r²SCAN run on Nb2CoNi3Si4 (space group C222) finished: average DOS within approximately ±0.4 eV of the Fermi level = 0.464 states/eV per atom, spin polarisation of the electronic states near the Fermi level = -2.06 %, highest spin magnetic moment among all atomic sites = 0.857 μB, energy of mixing ΔE_mix (reference states: NbNi2Si2 and NbCo2Si2, both in space group I4/mmm) = -0.644 meV per atom
HSE run on NaAgSe (space group F-43m) finished: calculated E_gap = 1.08 eV
HSE run on V3Al (space group P4/mmm), -2.4% biaxial strain in (100), no Poisson relaxation finished: average DOS within approximately ±0.2 eV of the Fermi level = 0.555 states/eV per atom, mean carrier speed at the Fermi energy = 3.327 10⁵ m/s, elastic strain energy = 20.91 meV per atom, ⟨σ_∥⟩ (tension positive) = -10.83 GPa
MACE-MPA-0 (machine-learned potential) run on Cd3S2Se (space group Immm) finished: mean atomic volume = 21.8 Å3/atom
r2SCAN+SOC run on HfTa3CN3 (space group P3m1) finished: mean atomic volume = 10.9 Å3/atom
GGA-PBEsol run on BaLaPd2P2 (space group P-3m1) finished: mean atomic volume = 22.0 Å3/atom
MACE-MPA-0 (machine-learned potential) run on matlockite-type CeOBr finished: mean atomic volume = 20.8 Å3/atom
GGA-PBEsol run on NbOsBi (space group F-43m) (remark: doubtful: two programs disagree under PBEsol) finished: calculated direct gap E_g,dir = 1.286 eV
HSE run on Li3VO4 (space group C2/m) finished: formation energy from the elements = -2.25 eV atom⁻¹
TASK run on ordered Ga0.5Al0.5N (space group R-3m), +2.4% strain applied along the [11-20] axis finished: calculated E_gap = 3.64 eV
GGA-PBEsol run on NaLiMgS2 (space group P3m1) finished: formation energy from the elements = -1.33 eV atom⁻¹
HSE run on HfZr2Cu (space group P4/mmm) finished: average DOS within approximately ±0.4 eV of the Fermi level = 0.687 states/eV per atom
PET-MAD-S 1.6 (machine-learned potential) run on ordered Mg0.8Zn0.2Te (space group R3m) finished: B_0 = 37 GPa
r2SCAN+D3(BJ)+SOC run on Ru2Ag (space group R32) finished: average DOS within approximately ±0.2 eV of the Fermi level = 1.389 states/eV per atom
HSE run on AlLa2Y (space group P4/mmm), constrained to the MgLa2Y lattice (remark: without LO-TO splitting) finished: highest Γ-point phonon frequency = 147 cm-1
SG4 run on PbSn5S6 (space group C2/m) finished: formation energy from the elements = -0.45 eV atom⁻¹
MS-B86bl run on LiYAuAl (space group F-43m) finished: mean atomic volume = 18.6 Å3/atom
HSE run on β-W-type Nb3In, biaxial ε_∥ = +1%, (110) plane finished: average DOS within approximately ±0.2 eV of the Fermi level = 1.167 states/eV per atom, elastic strain energy = -1.401 meV per atom, ⟨σ_∥⟩ (tension positive) = 0.051 GPa
HSE run on BaScSb (space group P4/nmm) finished: calculated E_gap = 0.00 eV
r²SCAN run on MgZnPbSnS4 (space group P2/m), +2.4% uniaxial strain along [010], other dimensions held (remark: without LO-TO splitting) finished: highest Γ-point phonon frequency = 260 cm-1
r²SCAN run on FeB (space group Cmcm), +4.5% shear strain between [100] and [001] finished: magnetization M = 0.96 μB per atom [lab value: unstrained FeB (Pnma): saturation moment per atom 0.56 μB (extrapolated to 0 K)]
GGA-PBEsol run on ordered Ba0.5Sr0.5F2 (space group P4/mmm), 1/1 SL finished: B_0 = 67 GPa
HSE run on TaWGe2 (space group Pm) finished: mean atomic volume = 16.5 Å3/atom
r²SCAN run on Ga3Al5As4Bi4 (space group R3m) (remark: without LO-TO splitting) finished: highest Γ-point phonon frequency = 358 cm-1
HSE run on Y2TeSe (space group R3m), -0.75% uniaxial strain along [11-20] finished: mean atomic volume = 26.1 Å3/atom
r2SCAN-L run on Al4Se3S2 (space group C2/m) finished: average DOS within approximately ±0.2 eV of the Fermi level = 0.232 states/eV per atom
EAM (force field) run on Zr2MoAu (space group Fm-3m), +3% biaxial strain in (001), no Poisson relaxation finished: lowest optical-branch frequency at the BZ center (negative for an imaginary mode) = 83.00 cm-1
HSEsol run on RhBr3 (space group C2/m) finished: calculated E_gap = 2.54 eV
PET-MAD-S 1.6 (machine-learned potential) run on Cu2In4SbPTe4 (space group C222) finished: B_0 = 49 GPa
HSE run on Ba2La2O2Se3 (space group C2/m) finished: Debye temperature Θ_D from the average sound velocity = 216.2 K
r²SCAN run on FeCo2Ga4 (space group I4/mmm) (remark: doubtful) finished: ρ_calc = 8.088 g cm⁻³, mean nearest-neighbor separation = 2.471 Å, a = 5.678 Å, unit cell dimension c = 5.765 Å, average nearest-neighbor distance around Ga (CN = 6) = 2.471 Å
r²SCAN run on ordered GeAs0.25P0.75 (space group I4mm), pressure: 9 GPa finished: mean atomic volume = 16.9 Å3/atom